formula & case & method & remark & result \\
\hline
gas-phase reaction HfEtCl3 → HfCl3 + Et & - & PBE0-D3(BJ) & not checked against measurements & bond dissociation enthalpy at 298 K 293.8 kJ/mol; reaction entropy at 298 K and 1 bar 173 J/(mol K) \\
gas-phase reaction Co(C5Me5)2 → Co(C5Me5) + C5Me5 & - & ωB97M-V//PBE0-D3(BJ) & not checked against measurements; a ground state's spin is unsure & bond dissociation enthalpy at 298 K 378.9 kJ/mol; Gibbs energy of reaction at 298 K and 1 bar 314 kJ/mol; Gibbs energy of reaction at 500 K and 1 bar 269 kJ/mol; Gibbs energy of reaction at 700 K and 1 bar 224 kJ/mol \\
the gas-phase reaction FeCpH(CO)2 → FeH(CO)2 + Cp & - & CCSD(T)//PBE0-D3(BJ) & not checked against measurements; a ground state's spin is unsure; a large T1 diagnostic & bond dissociation enthalpy at 298 K 491.3 kJ/mol \\
gas-phase reaction InMe(OMe)2 → In(OMe)2 + Me & - & CCSD(T)//PBE0-D3(BJ) & not checked against measurements & bond dissociation enthalpy at 298 K 261.0 kJ/mol \\
gas-phase reaction SiH3 → SiH2 + H & - & PBE0-D3(BJ) & - & bond dissociation enthalpy at 298 K 300.6 kJ/mol; reaction entropy at 298 K and 1 bar 105 J/(mol K) \\
the gas-phase reaction Cu(dmap) → Cu + dmap & dmap: 1-dimethylamino-2-propoxo & ωB97M(2)//PBE0-D3(BJ) & not checked against measurements & bond dissociation enthalpy at 298 K 325.7 kJ/mol \\
gas-phase reaction BMe3(CO) → BMe3 + CO & - & ωB97M-V//PBE0-D3(BJ) & this method missed its lab check & bond dissociation enthalpy at 298 K 3.1 kJ/mol; Gibbs energy of reaction at 298 K and 1 bar -46 kJ/mol; Gibbs energy of reaction at 500 K and 1 bar -78 kJ/mol; Gibbs energy of reaction at 700 K and 1 bar -110 kJ/mol \\
gas-phase reaction SnMe2F2 → SnMe2F + F & - & ωB97M(2)//PBE0-D3(BJ) & - & bond dissociation enthalpy at 298 K 508.8 kJ/mol \\
the gas-phase reaction Cr(C6H6)(CO)3 → Cr(CO)3 + C6H6 & - & PBE0-D3(BJ) & not checked against measurements; a ground state's spin is unsure & bond dissociation enthalpy at 298 K 264.3 kJ/mol; reaction entropy at 298 K and 1 bar 223 J/(mol K) \\
gas-phase reaction Zr(OMe)4(OH2) → Zr(OMe)4 + H2O & - & r²SCAN-D4//PBE0-D3(BJ) & not checked against measurements & bond dissociation enthalpy at 298 K 43.6 kJ/mol \\
gas-phase reaction GaH2(NHtBu) → GaH2 + NHtBu & - & PBE0-D3(BJ) & not checked against measurements & bond dissociation enthalpy at 298 K 351.7 kJ/mol; reaction entropy at 298 K and 1 bar 177 J/(mol K) \\
gas-phase reaction Al(allyl)Me2 → AlMe2 + allyl & - & PBE0-D3(BJ) & not checked against measurements & bond dissociation enthalpy at 298 K 275.4 kJ/mol; reaction entropy at 298 K and 1 bar 172 J/(mol K) \\
the gas-phase reaction SnMe3(NEtMe) → SnMe2(NEtMe) + Me & - & PBE0-D3(BJ) & - & bond dissociation enthalpy at 298 K 265.6 kJ/mol; reaction entropy at 298 K and 1 bar 161 J/(mol K) \\
gas-phase reaction Sn(dmp)2 → Sn(dmp) + dmp & dmp: 3-dimethylaminopropyl & ωB97M-V//PBE0-D3(BJ) & not checked against measurements & bond dissociation enthalpy at 298 K 268.4 kJ/mol; Gibbs energy of reaction at 298 K and 1 bar 201 kJ/mol; Gibbs energy of reaction at 500 K and 1 bar 154 kJ/mol; Gibbs energy of reaction at 700 K and 1 bar 107 kJ/mol \\
the gas-phase reaction WF2 → WF + F & - & PBE0-D3(BJ) & spin-orbit coupling is treated only roughly; a ground state's spin is unsure & bond dissociation enthalpy at 298 K 557.1 kJ/mol; reaction entropy at 298 K and 1 bar 143 J/(mol K) \\
the gas-phase reaction BiEt → Bi + Et & - & PBE0-D3(BJ) & not checked against measurements & bond dissociation enthalpy at 298 K 150.9 kJ/mol; reaction entropy at 298 K and 1 bar 128 J/(mol K) \\